Computed values

Cd3ZnO4 in P-43m by HSE06 => frequency of the lowest Γ-point optical mode (negative values denote imaginary frequencies) 83.69 cm⁻¹
ordered In₀.₇₅Ga₀.₂₅Sb₀.₂₅As₀.₇₅ in #160 by PBEsol => V/N 28.3 Å³/atom
CaMgPd6 in P4/mmm by HSE06 (remark: doubtful: it includes the strain energy of another functional's geometry) => ΔEf -0.61 eV atom⁻¹
ordered Sn₀.₅Ge₀.₅As in #122 by PET-OMat-S (machine-learned potential) (remark: doubtful: it relaxed to a cell whose proportions differ from the given one's by over 8%) => elastic stiffness constant C11 89.71 GPa, elastic stiffness constant C12 60.04 GPa, elastic stiffness constant C13 20.08 GPa, elastic stiffness constant C33 28.11 GPa, elastic stiffness constant C44 5.92 GPa, maximum phonon frequency at Γ (simulation cell) 234.6 cm⁻¹
SnCd₃Se₂Te₂ in #160 by r²SCAN+rVV10 => near-Fermi-level density of states (DOS, window half-width ≈ 0.2 eV) 0.135 states/eV per atom
BaAg₂O₂ in #141 by PBEsol => calculated smallest valence-to-conduction band gap at the same k-point 1.879 eV
Pb6S2TeSe3 in Amm2 by DD-r²SCANH+SOC (remark: doubtful: the k-points may have missed a band edge, or a crossing of bands) => calculated energy band gap 0.23 eV
PtPdZn in #107 by PET-OMat-S (machine-learned potential) => isotropic shear modulus μ (Hill approximation) 57.20 GPa, isotropic Young's modulus in the Voigt–Reuss–Hill (VRH) scheme 154.3 GPa, elastic stiffness constant C11 249.4 GPa, elastic stiffness constant C12 109.1 GPa, elastic stiffness constant C13 152.0 GPa, elastic stiffness constant C33 201.7 GPa